Computed values

| Crystal | Symmetry | Theory | Calculated band gap [eV] |
|---|---|---|---|
| Sc3LiAl2 | P4/mmm | DFT-LDA | 0.00 |